| crystal | symmetry | method | cV(298 K) [J/(g K)] |
|---|---|---|---|
| Sr5OSe4 | I4 | r2SCAN+rVV10 | 0.311 |
| Y2VO4(PO4) | I-4m2 | DFT-r2SCAN | 0.539 |